Computed values

## Sc6UO12 (space group R-3)
DFT-r2SCAN results
volume: 11.9 Å³ per atom

## Ga7BN8 (space group Cm)
DFT-HSE06 results
volume: 10.6 Å³ per atom